With PBE, we obtain for the V_In⁰ defect (next to 1 As and 3 P) in In3NPAs in P3m1 (36-atom cell, from the pure elements) (remark: doubtful) a ΔE_f of 2.91 eV.
Calculations on the V_Hf⁰ defect (next to 3 Se and 3 Te) in ordered HfS0.5SeTe0.5 in P3m1 (24-atom cell, from the pure elements) with r2SCAN+D3(BJ) yield a ΔE_f of 5.10 eV.